We ran r2SCAN+U on HfTi3O5 (P-1) and found that its V/N is 11.6 Å³ per atom.
When HfMg4N4 (#147) is calculated with DFT-r2SCAN, the V/N is 12.1 Å³ per atom.
We ran DFT-r2SCAN on Al3O5H (#9) and found that its bulk elastic modulus is 211 GPa.
We ran DFT-r2SCAN on Be3P2 (P42/nmc) and found that its formation enthalpy is -0.33 eV/atom.